Calculated properties

Task: estimate the hybrid DFT (HSE06) result for Sb incorporated on the Sn sublattice (Sb_Sn) (4-fold site) in rhombohedral Sn4AgPt2 (space group R-3m) (substituted fraction x = 1/16).
Answer: substitution energy E_sub 0.26 eV

Q: What does DFT (r2SCAN) give for Pb incorporated on the Sb sublattice (Pb_Sb) in hexagonal Zr5Sb3As (space group P63/mcm) (substituted fraction x = 1/12)?
A: The substitution energy E_sub is 0.72 eV.

Q: What does DFT (PBEsol) give for In incorporated on the Al sublattice (In_Al) in A15 AlV3 (substituted fraction x = 1/8)?
A: The substitution energy E_sub is 0.87 eV.

Q: What does hybrid DFT (HSE06) give for Fe substituting for Ir (site 2 of 2) in VCrIr6 (space group P-6m2) (1 in 18)?
A: The substitution energy E_sub is 1.97 eV.

Q: What does DFT (PBEsol) give for F incorporated on the O sublattice (F_O) (6-fold site) in orthorhombic lanthanum cuprate (substituted fraction x = 1/16)?
A: The substitution energy E_sub is -0.54 eV.

Task: estimate the MACE-MPA-0 (machine-learned potential) result for Tl incorporated on the Sn sublattice (Tl_Sn) (next to 1 Ge, 1 Si and 2 Sn) in triclinic SnGe2Si4 (space group P1) (substituted fraction x = 1/4).
Answer: substitution energy E_sub 0.68 eV

Q: What does DFT (PBEsol) give for Mg incorporated on the Sn sublattice (Mg_Sn) in tetragonal Sn2Ru (space group I4/mcm) (substituted fraction x = 1/16)?
A: The substitution energy E_sub is 0.21 eV.

Task: estimate the DFT (r2SCAN) result for W substituting for Mn (next to 4 Co and 4 Mn) in Mn2CoAl (space group F-43m) (1 in 16) (remark: doubtful).
Answer: substitution energy E_sub 0.74 eV

Q: What does DFT-LDA give for Ag incorporated on the Ni sublattice (Ag_Ni) in tetragonal Al4NiPt2Ru (space group I4/mmm) (substituted fraction x = 1/4) (remark: doubtful: it includes the strain energy of another functional's geometry)?
A: The substitution energy E_sub is 1.11 eV.

Task: estimate the DFT-LDA result for Cd incorporated on the Al sublattice (Cd_Al) (site 1 of 3) in tetragonal Al5Ag (space group P4/mmm) (substituted fraction x = 1/20) (remark: doubtful: it includes the strain energy of another functional's geometry).
Answer: substitution energy E_sub 0.64 eV

Q: What does DFT (PBEsol) give for Si incorporated on the Ga sublattice (Si_Ga) (site 1 of 3) in tetragonal Ga4PtIr3Sr2 (space group P-4m2) (substituted fraction x = 1/16)?
A: The substitution energy E_sub is -0.61 eV.

Task: estimate the PET-OMat-S (machine-learned potential) result for Mn incorporated on the Cu sublattice (Mn_Cu) in orthorhombic Cu2Pd5Sb (space group Fmmm) (substituted fraction x = 1/8).
Answer: substitution energy E_sub -0.17 eV

Task: estimate the DFT (r2SCAN) result for Co incorporated on the Sn sublattice (Co_Sn) in alpha-tin monoxide (space group P4/nmm) (substituted fraction x = 1/16) (remark: doubtful: it includes the strain energy of another functional's geometry).
Answer: substitution energy E_sub 1.16 eV

Q: What does r2SCAN+SOC give for Al incorporated on the Hg sublattice (Al_Hg) in tetragonal silver mercury iodide (space group P-42m) (substituted fraction x = 1/4) (remark: doubtful: it includes the strain energy of another functional's geometry)?
A: The substitution energy E_sub is -0.15 eV.

Q: What does DFT (PBEsol) give for Ti substituting for Y in YB6 (space group Pm-3m) (1 in 8)?
A: The substitution energy E_sub is 2.83 eV.

Task: estimate the BEEF-vdW result for Lu incorporated on the Pb sublattice (Lu_Pb) (3-fold site) in tetragonal lead(II,IV) oxide (space group P42/mbc) (substituted fraction x = 1/12) (remark: doubtful: it includes the strain energy of another functional's geometry).
Answer: substitution energy E_sub -3.74 eV

Q: What does hybrid DFT (HSE06) give for S incorporated on the Se sublattice (S_Se) (site 2 of 4) in rhombohedral Cd5PbSe6 (space group R3) (substituted fraction x = 1/24) (remark: doubtful: it includes the strain energy of another functional's geometry)?
A: The substitution energy E_sub is 0.12 eV.

Task: estimate the DFT-LDA result for Pb substituting for Sb in LaYSbTe (space group R3m) (1 in 7) (remark: doubtful: it includes the strain energy of another functional's geometry).
Answer: substitution energy E_sub 1.12 eV

Q: What does hybrid DFT (HSE06) give for Pd substituting for Pt (next to 8 Pt and 4 V) in V2Pt3 (space group I4/mmm) (1 in 15)?
A: The substitution energy E_sub is 0.42 eV.

Task: estimate the WC result for Li incorporated on the Na sublattice (Li_Na) in monoclinic NiNaSO4F (space group C2/c) (substituted fraction x = 1/4) (remark: not the ground state; doubtful: it includes the strain energy of another functional's geometry).
Answer: substitution energy E_sub 0.02 eV

Task: estimate the hybrid DFT (HSE06) result for Y incorporated on the La sublattice (Y_La) (next to 1 Bi, 3 Sb and 2 Te) in triclinic BiLa6Sb3Te2 (space group P-1) (substituted fraction x = 1/18).
Answer: substitution energy E_sub 0.46 eV

Q: What does r2SCAN+D3(BJ)-ATM give for Ge substituting for As (site 1 of 2) in Ga4As3Sb (space group Pmm2) (1 in 12) (remark: doubtful)?
A: The substitution energy E_sub is 1.09 eV.

Task: estimate the MACE-MPA-0 (machine-learned potential) result for Bi substituting for Cu (site 1 of 2) in Cu2ZnSnS4 (space group I-4) (1 in 10).
Answer: substitution energy E_sub 1.76 eV

Task: estimate the r2SCAN+D3(BJ) result for S incorporated on the As sublattice (S_As) (site 1 of 3) in orthorhombic Ga7BAs4Sb4 (space group Amm2) (substituted fraction x = 1/8).
Answer: substitution energy E_sub 0.30 eV